DFT results

MgLa₂NbO₆ (R-3, No. 148) | HSE03+SOC | density of states within about 0.4 eV of the Fermi energy 0.260 states/eV per atom